Computed values

the initial complex of SnH(CH<sub>3</sub>)<sub>3</sub> with BH<sub>3</sub> on the gas-phase ligand-exchange pathway to SnH<sub>2</sub>(CH<sub>3</sub>)<sub>2</sub> + BH<sub>2</sub>CH<sub>3</sub> (total electron spin 0) was studied in r2SCAN-D4//ωB97X-D3(BJ) (remark: not checked against measurements), where its H(298 K) − ΣH(free reactants, 298 K) equals -92.4 kJ/mol.